DFT results

crystal & symmetry & case & functional & result & observed \\
\hline
Ba$_2$HoAsO$_6$ & Fm-3m & - & r²SCAN & formation enthalpy -2.86 eV per atom & - \\
CaCrO4 & I41/amd & - & r²SCAN+rVV10 & crystallographic density D$_x$ 3.22 g/cm^3; formation energy ΔE$_{cp}$ relative to the most competing phases -167 meV atom⁻¹; cohesive energy (E$_{coh}$) 5.44 eV per atom & density 3.12 g/cm³ \\
LaPt$_2$Ge$_3$ & I4/mmm & - & r²SCAN & formation enthalpy -0.80 eV per atom & - \\
gadolinium tantalate (GdTaO$_4$) & P2/c & (010) facet & HSE06, as a correction to r²SCAN+rVV10 & ionisation energy calculated with HSE06 8.53 eV; hybrid-functional (HSE06) electron affinity at the most stable facet 2.86 eV & - \\